RPBE on rescaled r²SCAN geometries run on Si2 W1 in I4/mmm, unsupported nanowire of diameter 1.03 nm with its axis along [001], made, 48 atoms per repeat, as W16Si32 (remark: this method missed its lab check on elements' work functions) finished: work function Φ = 4.39 eV
r²SCAN+rVV10 run on bare Co(0001), reaction MoCl4* → MoCl3* + Cl* (further dissociation; following MoCl5 → MoCl4* + Cl*; the grafted Mo is bonded to seven Co of the surface), 0.84 nm² cell finished: Bader atomic charge Q(Co) of the reacting atom in the transition-state structure = 0.16 e, Bader atomic charge Q(Mo) of the reacting atom in the transition-state structure = 1.25 e, Bader atomic charge Q(Cl) of the reacting atom in the transition-state structure = -0.56 e
optB88-vdW//r²SCAN+rVV10 run on (101) surface of α-cristobalite SiO2 with an areal chlorine density of 4.9 nm⁻², reaction HfCl4 → HfCl3* + Cl* (opening one of the surface's Si-O bonds), 1.63 nm² cell (remark: not checked against measurements) finished: final-state energy with products adsorbed, relative to reactants at infinite separation = 1.45 eV
r²SCAN ΔSCF run on amorphous phase of In-Ga-Zn-O with 2:1:2 cation stoichiometry, In atom (with a share of the trapped electrons; neighbours O at 2.19, 2.29, 2.36 and 2.45 Å; nearest metal Zn at 2.55 Å; 2.69 Å from the defect) at interstitial H (charge -1; as a hydroxyl; nearest metals Zn at 2.5 Å, In at 2.7 Å, Ga at 2.7 Å, Ga at 2.9 Å and Ga at 3.0 Å) (remark: not checked against measurements; a learned potential made the glass; it may ionize in a larger cell; metals trap two of the electrons, and in HSE06 such forms are almost never as stable as charge +1; includes a lasting rearrangement of the glass; without the cell's charged background, about 0.2 eV higher per unit of positive charge) finished: XPS chemical shift ΔE_b of the In 3d level relative to its mean in the defect-free film = -0.53 eV